With SevenNet-0 (machine-learned potential), we obtain for an In atom occupying a Hg lattice site (In_Hg) in rhombohedral ordered Cd0.5Hg0.5Te in R3m, No. 160 (1 out of 7) an energy of substitution of -0.44 eV.

With PBE, we obtain for monoclinic NbVO4 in P2_1/c, No. 14 a density of electronic states g(E) within roughly 0.4 eV on either side of the Fermi level of 0.411 states/eV per atom, a spin polarization near EF of 77.20 % and a maximum local spin moment of 1.607 μB.

Calculations on neutral antisite Al on the Ir sublattice (Al_Ir) in CsCl-type AlIr (64-atom host supercell) with PBE (remark: doubtful) yield a density of electronic states g(E) within roughly 0.4 eV on either side of the Fermi level of 0.255 states/eV per atom.

Calculations on the (0001) surface of alpha-quartz GeO2 in P3221 (9.5 Å film) with PBE0@PBE yield a calculated band-gap energy of 5.34 eV. When bulk GeO2 (hexagonal, quartz type, P3121) is measured, the band gap is 6.6 eV.